Calculated properties

The reaction HfCl4 → HfCl3* + Cl* at a full inhibitor layer of benzenethiol (bound by PhSH → C6H5* + S* + ½ H2; 2.0 per nm²), less one molecule per cell, on bare W(110) (1.48 nm² cell) was studied in r2SCAN+rVV10, where its partial charge of the reacting W atom at the transition state from Bader analysis equals 0.05 e, its partial charge of the reacting Hf atom at the transition state from Bader analysis equals 2.04 e and its partial charge of the reacting Cl atom at the transition state from Bader analysis equals -0.62 e.